Simulation summary

hexagonal MoP (P-6m2), V_P–B complex by r2SCAN (remark: not checked against measurements) -> log10 of the vacancy-to-host-atom ratio at which half of the boron is trapped at 100 °C -60.0, log10 of the vacancy-to-host-atom ratio at which half of the boron is trapped at 400 °C -33.5, log10 of the vacancy-to-host-atom ratio at which half of the boron is trapped at 800 °C -21.1
NbC (Fm-3m), B trapped at a vacancy of C by r2SCAN (remark: not checked against measurements) -> log10 of the vacancy-to-host-atom ratio at which half of the boron is trapped at 100 °C -43.7, log10 of the vacancy-to-host-atom ratio at which half of the boron is trapped at 400 °C -24.0, log10 of the vacancy-to-host-atom ratio at which half of the boron is trapped at 800 °C -14.9